First-principles data

With PBEsol, we obtain for AlZrCN [P4/mmm, No. 123] ((001) biaxial strain, ε = +1.5%) a strain along the (001) plane normal of -1.018 %.